First-principles data

[RPBE on r²SCAN geometries] an extra Hf atom in amorphous Ta50Si20N30, relaxed from the largest voids, mean over sites (remark: the same calculation in r2SCAN missed its lab check; a learned potential made the glass; other atoms move most in some hops; a lower path may be missing; single hops understate the barrier to diffusion): barrier of the easiest single hop = 2.36 eV
[RPBE on r²SCAN geometries] excess Be atom in non-crystalline TaB2, seeded in the largest open-volume sites and relaxed, site-averaged (remark: the same calculation in r2SCAN missed its lab check; a learned potential made the glass; some hops don't start from their lowest state; other atoms move most in some hops; single hops understate the barrier to diffusion): barrier of the easiest single hop = 1.27 eV, solution energy at the easiest hop's saddle (against bulk Be) = 1.18 eV
[r2SCAN meta-GGA] excess Zn atom in non-crystalline Ir45Ta55, seeded in the largest open-volume sites and relaxed, site-averaged (remark: this method missed its lab check; a learned potential made the glass; other atoms move most in some hops; single hops understate the barrier to diffusion): barrier of the easiest single hop = 1.37 eV
[RPBE on r²SCAN geometries] excess B atom in non-crystalline Ta39Al14N47, seeded in the largest open-volume sites and relaxed, site-averaged (remark: the same calculation in r2SCAN missed its lab check; a learned potential made the glass; some hops don't start from their lowest state; single hops understate the barrier to diffusion): barrier of the easiest single hop = 1.06 eV, solution energy at the easiest hop's saddle (against bulk B) = 1.91 eV
[PBEsol on r²SCAN geometries] excess Ge atom in non-crystalline Ti47N33O20, seeded in the largest open-volume sites and relaxed, site-averaged (remark: the same calculation in r2SCAN missed its lab check; a learned potential made the glass; other atoms move most in some hops; single hops understate the barrier to diffusion): barrier of the easiest single hop = 1.34 eV, solution energy at the easiest hop's saddle (against bulk Ge) = 2.53 eV
[RPBE on r²SCAN geometries] excess Pt atom in non-crystalline Ni50Ta50, seeded in the largest open-volume sites and relaxed, site-averaged (remark: the same calculation in r2SCAN missed its lab check; a learned potential made the glass; single hops understate the barrier to diffusion): barrier of the easiest single hop = 1.55 eV
[RPBE on r²SCAN geometries] an extra Y atom in amorphous Ti35Al15N50, relaxed from the largest voids, mean over sites (remark: the same calculation in r2SCAN missed its lab check; a learned potential made the glass; the glass settled further at some sites; other atoms move most in some hops; single hops understate the barrier to diffusion): barrier of the easiest single hop = 1.74 eV, solution energy at the easiest hop's saddle (against bulk Y) = 0.81 eV
[r2SCAN meta-GGA] excess Hf atom in non-crystalline Zr41Si11N48, seeded in the largest open-volume sites and relaxed, site-averaged (remark: this method missed its lab check; a learned potential made the glass; single hops understate the barrier to diffusion): barrier of the easiest single hop = 1.67 eV
[PBEsol on r²SCAN geometries] excess P atom in non-crystalline TaB2, seeded in the largest open-volume sites and relaxed, site-averaged (remark: the same calculation in r2SCAN missed its lab check; a learned potential made the glass; single hops understate the barrier to diffusion): barrier of the easiest single hop = 1.84 eV, solution energy at the easiest hop's saddle (against bulk P) = 2.62 eV
[PBEsol on r²SCAN geometries] an extra Y atom in amorphous TiN, relaxed from the largest voids, mean over sites (remark: the same calculation in r2SCAN missed its lab check; a learned potential made the glass; single hops understate the barrier to diffusion): barrier of the easiest single hop = 2.20 eV
[PBEsol on r²SCAN geometries] excess Re atom in non-crystalline Cu50Ta50, seeded in the largest open-volume sites and relaxed, site-averaged (remark: the same calculation in r2SCAN missed its lab check; a learned potential made the glass; other atoms move most in some hops; single hops understate the barrier to diffusion): barrier of the easiest single hop = 1.32 eV
[r2SCAN meta-GGA] excess Bi atom in non-crystalline Ti37Al27C36, seeded in the largest open-volume sites and relaxed, site-averaged (remark: this method missed its lab check; a learned potential made the glass; other atoms move most in some hops; single hops understate the barrier to diffusion): barrier of the easiest single hop = 1.36 eV
[PBEsol on r²SCAN geometries] excess Hf atom in non-crystalline Ru37Ta37N26, seeded in the largest open-volume sites and relaxed, site-averaged (remark: the same calculation in r2SCAN missed its lab check; a learned potential made the glass; other atoms move most in some hops; single hops understate the barrier to diffusion): barrier of the easiest single hop = 2.25 eV, solution energy at the easiest hop's saddle (against bulk Hf) = 1.19 eV
[RPBE on r²SCAN geometries] excess Nb atom in non-crystalline Ir45Ta55, seeded in the largest open-volume sites and relaxed, site-averaged (remark: the same calculation in r2SCAN missed its lab check; a learned potential made the glass; single hops understate the barrier to diffusion): barrier of the easiest single hop = 1.82 eV
[r2SCAN meta-GGA] excess Nb atom in non-crystalline Ni60Nb40, seeded in the largest open-volume sites and relaxed, site-averaged (remark: this method missed its lab check; a learned potential made the glass; single hops understate the barrier to diffusion): barrier of the easiest single hop = 1.43 eV
[r2SCAN meta-GGA] excess Ga atom in non-crystalline Ni50Ta50, seeded in the largest open-volume sites and relaxed, site-averaged (remark: this method missed its lab check; a learned potential made the glass; some hops end in hardly any well; single hops understate the barrier to diffusion): barrier of the easiest single hop = 1.36 eV
[RPBE on r²SCAN geometries] excess V atom in non-crystalline Cu50Ta50, seeded in the largest open-volume sites and relaxed, site-averaged (remark: the same calculation in r2SCAN missed its lab check; a learned potential made the glass; single hops understate the barrier to diffusion): barrier of the easiest single hop = 0.99 eV
[r2SCAN meta-GGA] excess Re atom in non-crystalline W50Si20N30, seeded in the largest open-volume sites and relaxed, site-averaged (remark: this method missed its lab check; a learned potential made the glass; a lower path may be missing; single hops understate the barrier to diffusion): barrier of the easiest single hop = 1.71 eV
[r2SCAN meta-GGA] excess Si atom in non-crystalline Ni60Nb40, seeded in the largest open-volume sites and relaxed, site-averaged (remark: this method missed its lab check; a learned potential made the glass; single hops understate the barrier to diffusion): barrier of the easiest single hop = 1.41 eV
[r2SCAN meta-GGA] excess Be atom in non-crystalline Ru50Ti50, seeded in the largest open-volume sites and relaxed, site-averaged (remark: this method missed its lab check; a learned potential made the glass; the glass settled further at some sites; single hops understate the barrier to diffusion): barrier of the easiest single hop = 0.85 eV
[r2SCAN meta-GGA] excess Be atom in non-crystalline Ta75Si25, seeded in the largest open-volume sites and relaxed, site-averaged (remark: this method missed its lab check; a learned potential made the glass; single hops understate the barrier to diffusion): barrier of the easiest single hop = 1.18 eV, solution energy at the easiest hop's saddle (against bulk Be) = 1.31 eV
[r2SCAN meta-GGA] excess W atom in non-crystalline Ru46W28N26, seeded in the largest open-volume sites and relaxed, site-averaged (remark: this method missed its lab check; a learned potential made the glass; single hops understate the barrier to diffusion): barrier of the easiest single hop = 1.65 eV, solution energy at the easiest hop's saddle (against bulk W) = 1.99 eV
[RPBE on r²SCAN geometries] excess Ge atom in non-crystalline Ta4N5, seeded in the largest open-volume sites and relaxed, site-averaged (remark: the same calculation in r2SCAN missed its lab check; a learned potential made the glass; other atoms move most in some hops; some hops end in hardly any well; single hops understate the barrier to diffusion): barrier of the easiest single hop = 2.06 eV
[RPBE on r²SCAN geometries] an extra In atom in amorphous TiSi, relaxed from the largest voids, mean over sites (remark: the same calculation in r2SCAN missed its lab check; a learned potential made the glass; other atoms move most in some hops; some hops end in hardly any well; single hops understate the barrier to diffusion): barrier of the easiest single hop = 1.61 eV, solution energy at the easiest hop's saddle (against bulk In) = 3.15 eV
[r2SCAN meta-GGA] excess Ge atom in non-crystalline Ta50Si20N30, seeded in the largest open-volume sites and relaxed, site-averaged (remark: this method missed its lab check; a learned potential made the glass; the glass settled further at some sites; single hops understate the barrier to diffusion): barrier of the easiest single hop = 1.58 eV, solution energy at the easiest hop's saddle (against bulk Ge) = 2.48 eV
[PBEsol on r²SCAN geometries] excess K atom in non-crystalline Zr41Si11N48, seeded in the largest open-volume sites and relaxed, site-averaged (remark: the same calculation in r2SCAN missed its lab check; a learned potential made the glass; some hops end in hardly any well; other atoms move most in some hops; single hops understate the barrier to diffusion): barrier of the easiest single hop = 2.55 eV, solution energy at the easiest hop's saddle (against bulk K) = 3.17 eV
[PBEsol on r²SCAN geometries] excess K atom in non-crystalline Ta39Al14N47, seeded in the largest open-volume sites and relaxed, site-averaged (remark: the same calculation in r2SCAN missed its lab check; a learned potential made the glass; single hops understate the barrier to diffusion): barrier of the easiest single hop = 2.99 eV, solution energy at the easiest hop's saddle (against bulk K) = 4.72 eV
[PBEsol on r²SCAN geometries] an extra Ti atom in amorphous Cu50Zr50, relaxed from the largest voids, mean over sites (remark: the same calculation in r2SCAN missed its lab check; a learned potential made the glass; single hops understate the barrier to diffusion): barrier of the easiest single hop = 0.70 eV
[r2SCAN meta-GGA] excess Zr atom in non-crystalline Ru46W28N26, seeded in the largest open-volume sites and relaxed, site-averaged (remark: this method missed its lab check; a learned potential made the glass; other atoms move most in some hops; single hops understate the barrier to diffusion): barrier of the easiest single hop = 1.52 eV, solution energy at the easiest hop's saddle (against bulk Zr) = -0.73 eV
[r2SCAN meta-GGA] excess Pt atom in non-crystalline Ru80P20, seeded in the largest open-volume sites and relaxed, site-averaged (remark: this method missed its lab check; a learned potential made the glass; single hops understate the barrier to diffusion): barrier of the easiest single hop = 1.28 eV
[PBEsol on r²SCAN geometries] excess Sb atom in non-crystalline ZrB2, seeded in the largest open-volume sites and relaxed, site-averaged (remark: the same calculation in r2SCAN missed its lab check; a learned potential made the glass; some hops end in hardly any well; single hops understate the barrier to diffusion): barrier of the easiest single hop = 2.72 eV, solution energy at the easiest hop's saddle (against bulk Sb) = 4.57 eV
[r2SCAN meta-GGA] excess Sn atom in non-crystalline Cu50Zr50, seeded in the largest open-volume sites and relaxed, site-averaged (remark: this method missed its lab check; a learned potential made the glass; other atoms move most in some hops; single hops understate the barrier to diffusion): barrier of the easiest single hop = 1.14 eV